DFT results

formula & symmetry & case & method & remark & result & measured \\
\hline
NbTa$_2$C$_3$ & #164 & - & MACE-MPA-0 (machine-learned potential) & - & formation energy -0.61 eV/atom & - \\
Ni$_3$CoSi$_8$ & #65 & neutral silicon vacancy (V$_{Si}$) (next to 2 Co, 2 Ni and 6 Si), 24-atom supercell, referenced to the pure elements & PBEsol & doubtful: it includes the strain energy of another functional's geometry & formation energy 2.02 eV & - \\
eta-Ni$_3$Ti & - & (0001) face, film 6.2 angstroms in thickness & MEAM (force field) & - & surface energy 2.10 J/m2 & - \\
GaAlInSc$_2$N$_5$ & #12 & - & PBEsol & doubtful & mean electron effective mass 0.40 m_e & - \\
Al$_2$Ga$_2$InAs$_5$ & #8 & - & PBE & - & hole mass (harmonic mean over directions) 0.102 m_e & - \\
chalcopyrite GaCuSe$_2$ & #122 & (1 1 0) face, film 5.9 angstroms in thickness & PW91 & - & ionization energy 5.29 eV & - \\
Hf3Ti3N4O6 & Amm2 & neutral Hf-on-Ti antisite (next to 2 N and 4 O), 48-atom cell & r2SCAN & - & calculated widest gap near the Fermi level 2.313 eV; calculated gap between filled and empty levels 2.313 eV & - \\
MgH2MoO5 & P-1 & neutral Mo vacancy, 36-atom cell & HSE06@PBE & - & calculated widest gap near the Fermi level 4.294 eV; calculated gap between filled and empty levels 4.294 eV & - \\
Pb2CdI6 & P3m1 & Ag substituting for Pb (site 1 of 2), 1 in 8 & HSEsol & - & calculated widest gap near the Fermi level 2.596 eV; calculated gap between filled and empty levels 0.000 eV; net spin moment of the cell 1 μB; largest spin moment on one atom 0.151 μB & - \\
ordered Hf$_{0.75}$Zr$_{0.25}$ & #187 & (11$\bar{2}$0) face, film 6.4 angstroms in thickness & PBE & - & calculated band gap 0.00 eV & - \\
Ga$_3$ScO$_6$ & #1 & - & PBE & - & calculated band gap 2.57 eV & - \\
CuYOTe & #156 & (11$\bar{2}$0) face, film 6.0 angstroms in thickness & MACE-MPA-0 (machine-learned potential) & - & surface energy 0.30 J/m2 & - \\
ordered Ge$_{0.75}$Si$_{0.25}$O$_2$ & #148 & antimony replacing germanium (Sb$_{Ge}$), on 1 of 6 sublattice sites & PBEsol & - & substitution energy 1.89 eV & - \\
Ir$_3$Hf & - & (111)-oriented film, thickness ≈ 9 Å, Ta substituted for the outermost Hf & PBE & - & density of states within about 0.2 eV of the Fermi level 1.028 states/eV per atom & - \\
ordered Sc$_{0.75}$In$_{0.25}$N & #65 & neutral scandium vacancy (V$_{Sc}$) (site 2 of 2), periodic cell with 32 atoms & PBE & doubtful: the moment doesn't fit the electron count, so bands are partly filled on this k-mesh & net spin moment of the cell 2.216 μB; largest spin moment on one atom 0.197 μB & - \\
Ag4LiZn3 & Im-3m & - & r2SCAN & doubtful & energy of mixing from AgZn and AgLi in the Pm-3m structure -33.36 meV/atom & - \\
SnHfSSe$_3$ & #156 & chlorine replacing sulfur (Cl$_{S}$), on 1 of 4 sublattice sites & PBE+D3(BJ) & - & substitution energy -0.33 eV & - \\
Ni$_3$Co$_3$P$_2$As$_4$ & #8 & - & PBEsol & - & density of states within about 0.4 eV of the Fermi level 0.462 states/eV per atom & - \\
IrLaP & #109 & (1 1 0) face, film 8.7 angstroms in thickness & PBEsol & - & calculated band gap 0.00 eV & bulk IrLaP (I41md): band gap 0 eV (a metal, no gap) \\
CoNiGeSi & P21/m & (001) surface, 17.8 Å film & PBE & - & density of states within about 0.2 eV of the Fermi level 0.566 states/eV per atom & - \\
Pb3SSe2 & Immm & - & HSE06 & - & calculated band gap 0.87 eV & - \\
kyanite (Al2SiO5) & P-1 & neutral O vacancy (site 5 of 10), 32-atom cell & r2SCAN & - & mean outward shift of the defect site's first shell of neighbours -0.018 Å; largest shift of a host atom 0.067 Å & - \\
WMo$_2$Te$_6$ & - & free-standing 2D crystal & PBEsol & doubtful: the cell and its end members may not have kept one structure & energy of mixing from MoTe2 and WTe2 as such sheets -1.018 meV/atom & - \\
CaCdMgO$_3$ & #12 & - & r2SCAN & - & highest zone-centre vibration of the computed cell 554.0 cm⁻¹ & - \\
low cristobalite (SiO$_2$) & - & (1 0 0) face, film 7.6 angstroms in thickness & MACE-MPA-0+D3(BJ) (machine-learned potential) & - & surface energy 0.77 J/m2 & SiO2 (amorphous): mean surface energy 0.259 J/m² (296 K, surface in air, HF solution calorimetry) \\
B2 InPd & - & (1 1 0) face, film 13.8 angstroms in thickness & optB86b-vdW & - & work function 4.70 eV & - \\
CoMnY & #74 & neutral yttrium vacancy (V$_{Y}$), 36-atom supercell, referenced to the pure elements & MACE-MPA-0 (machine-learned potential) & - & formation energy 1.18 eV & - \\
ordered BiBr$_{1.5}$Cl$_{1.5}$ & - & free-standing 2D crystal & r2SCAN & doubtful: the cell and its end members may not have kept one structure & energy of mixing from BiBr3 and BiCl3 as such sheets 0.839 meV/atom & - \\
GeSSe & C2 & Ga substituting for Ge, 1 in 12 & PW91 & doubtful: it includes the strain energy of another functional's geometry & substitution energy 0.02 eV & - \\
NbSi$_3$C$_4$ & #160 & neutral niobium antisite on the silicon site (Nb$_{Si}$) (site 1 of 3), periodic cell with 32 atoms & rev-vdW-DF2 & doubtful: the average over energy may be far from the value at the Fermi level itself, and can even change the other way & density of states within about 0.4 eV of the Fermi level 0.323 states/eV per atom & - \\
Ge2Sb2Te5 & Cm & (010) surface, 6.1 Å film & PBE & - & surface energy 0.08 J/m2 & - \\
HfSiSe & P4/nmm & (100) surface, 7.1 Å film & PBEsol & - & ionization energy 4.95 eV & - \\